Computed values

1. MoN3W2 (P-62m, #189), (10-10) slab, t_film = 4.3 Å: DFT (PBE) E_surf 2.11 J/m2
2. CdSb4Zn (F222, #22), (110) slab, t_film = 6.9 Å: DFT (LDA) (remark: doubtful: it includes the strain energy of another functional's geometry) E_surf 0.61 J/m2
3. Al2TaTi (Pmmm, #47), (110) slab, t_film = 4.6 Å: DFT (PBEsol) E_surf 2.00 J/m2
4. ditantalum pentoxide (Pmmn, #59), (010) slab, t_film = 19.5 Å: DFT (LDA) (remark: doubtful: it includes the strain energy of another functional's geometry) E_surf 1.02 J/m2
5. rock-salt InN (Fm-3m), (110) surface, 11.5 Å film: PBE+D3 (remark: doubtful: it includes the strain energy of another functional's geometry) E_surf 1.84 J/m2
6. epsilon-tantalum(III) nitride (P-62m, #189), (10-10) slab, t_film = 7.4 Å: DFT (PBE) (remark: doubtful: it includes the strain energy of another functional's geometry) E_surf 2.77 J/m2
7. CoRh (R-3m, #166), (10-10) slab, t_film = 5.3 Å: PET-OMat-S (machine-learned potential) E_surf 2.23 J/m2
8. Ru3Ga (P63/mmc), (0001) surface, 8.7 Å film: DFT (PBE) E_surf 1.64 J/m2
9. AuCa3 (Pnma, #62), (100) slab, t_film = 3.9 Å: MACE-MPA-0 (machine-learned potential) E_surf 0.46 J/m2
10. Co3Cu2 (C2/m, #12), (001) slab, t_film = 7.9 Å: DFT (PBE) (remark: doubtful: it includes the strain energy of another functional's geometry) E_surf 2.36 J/m2
11. HfN (P63/mmc), (10-10) surface, 13.6 Å film: LDA (VWN) (remark: doubtful: it includes the strain energy of another functional's geometry) E_surf 2.60 J/m2
12. SSeSr2 (P4/mmm, #123), (110) slab, t_film = 6.2 Å: PET-OMat-S (machine-learned potential) E_surf 0.34 J/m2
13. PbSe2Ta (P-6m2, #187), (11-20) slab, t_film = 6.8 Å: PET-OMAD-S (machine-learned potential) E_surf 0.90 J/m2
14. CrNiTe2 (P-3m1, #164), (11-20) slab, t_film = 6.0 Å: DFT (PBE) (remark: doubtful) E_surf 0.51 J/m2
15. AlAsInP (R3m, #160), (11-20) slab, t_film = 8.1 Å: DFT (LDA) E_surf 0.82 J/m2
16. AlSi2Y2 (Immm, #71), (100) slab, t_film = 8.1 Å: DFT (LDA) (remark: doubtful: it includes the strain energy of another functional's geometry) E_surf 1.70 J/m2